compound	symmetry	system	method	remark	net spin on the atom (in its Voronoi cell) [electrons]
monoclinic hafnia	P21/c	tungsten atom occupying a hafnium lattice site complexed with a zirconium atom occupying a hafnium lattice site, charge +1, spin 1/2, about C1 symmetry, nucleus: Hf with 7 O at 2.03 to 2.24 Å, 3.3 Å from the atom with the most spin	HSE06	-	0.001
4H-silicon carbide	-	antisite carbon on the silicon sublattice complexed with a nitrogen atom occupying a carbon lattice site, 4H polytype, charge 0, spin 1/2, on the hexagonal site of C and the quasi-cubic site of Si, about Cs symmetry, nucleus: C with 3 C at 1.57 Å, part of the defect and with the most spin	r2SCAN on HSE06 geometries	-	0.596
monoclinic ZrO2	P21/c	C on O's site next to Sr on Zr's site, charge +1, spin 1/2, on the O site with 3 Zr at a mean 2.09 Å, about C1 symmetry, nucleus: C with 2 O at 1.35 to 1.44 Å, 3 Zr at 2.43 to 2.77 Å and 1 Sr at 2.54 Å, part of the defect and with the most spin	r2SCAN on HSE06 geometries	this charge is never the stable one	0.555
diamond cubic silicon	Fd-3m	platinum substitutional complexed with a tin substitutional, charge -1, spin 1/2, about C1 symmetry, nucleus: Si with 4 Si at 2.36 to 2.37 Å, 3.83 Å from the atom with the most spin, mean of 2 alike	r2SCAN on HSE06 geometries	sensitive to the k-mesh	0.034
w-aluminum nitride	-	magnesium atom occupying an aluminum lattice site complexed with hydrogen in an interstitial position, charge +1, spin 1/2, about Cs symmetry, nucleus: Mg with 4 N at 1.98 to 2.23 Å, part of the defect, 2.23 Å from the atom with the most spin	r2SCAN on HSE06 geometries	-	0.019
α-Al2O3	R-3c	Y on Al's site next to interstitial H, charge 0, spin 1/2, about C1 symmetry, nucleus: Al with 6 O at 1.87 to 1.97 Å and 1 H at 1.91 Å, 1.91 Å from the atom with the most spin	r2SCAN on HSE06 geometries	this charge is never the stable one	0.002
zinc-blende GaP	F-43m	Cr on Ga's site, charge -2, spin 5/2, about Td symmetry, nucleus: Cr with 4 P at 2.40 Å, part of the defect and with the most spin	r2SCAN on HSE06 geometries	-	4.093
cubic yttria	-	aluminum atom occupying an yttrium lattice site complexed with an aluminum atom occupying an yttrium lattice site, charge +1, spin 1/2, on the Y site with 6 O at a mean 2.28 Å and the Y site with 6 O at a mean 2.28 Å, about C1 symmetry, nucleus: Y with 6 O at 2.21 to 2.50 Å, 2.5 Å from the atom with the most spin, mean of 2 alike	PBEsol on HSE06 geometries	a lower, rearranged state exists	-0.005
HfZrO4	Pc	Ti on Hf's site next to interstitial H, polar orthorhombic phase, Hf and Zr in alternate (001) planes, charge -2, spin 1/2, about C1 symmetry, nucleus: Zr with 7 O at 2.05 to 2.25 Å, 3.42 Å from the atom with the most spin	DD-PBE0 on HSE06 geometries	-	0.002
zinc-blende indium(III) phosphide	-	oxygen atom occupying a phosphorus lattice site complexed with a sulfur atom occupying a phosphorus lattice site, charge +1, spin 1/2, about Cs symmetry, nucleus: In with 1 O at 2.31 Å, 2 P at 2.58 Å and 1 S at 2.72 Å, with the most spin	DD-PBE0 on HSE06 geometries	this charge is never the stable one	0.141
A-type lanthana	-	silicon atom occupying a lanthanum lattice site complexed with a missing oxygen atom, charge +2, spin 1/2, on the O site with 6 La at a mean 2.73 Å, about Cs symmetry, nucleus: La with 7 O at 2.35 to 2.85 Å, 3.81 Å from the atom with the most spin, mean of 2 alike	HSE06	-	0.001
β-silicon nitride	-	technetium atom occupying a silicon lattice site, charge +2, spin 1/2, about Cs symmetry, nucleus: Si with 4 N at 1.70 to 1.81 Å, 3.09 Å from the atom with the most spin, mean of 2 alike	PBEsol on HSE06 geometries	-	0.009